Within MACE-MPA-0 (machine-learned potential), rhombohedral InGaS3 [R-3] is found to have a bulk modulus of 79 GPa.

orthorhombic In3Sn [Cmmm] ((010) in-plane biaxial strain of -1.5%) was studied in DFT-PBE (remark: without LO-TO splitting), where its highest optical phonon frequency at Γ equals 109 cm-1.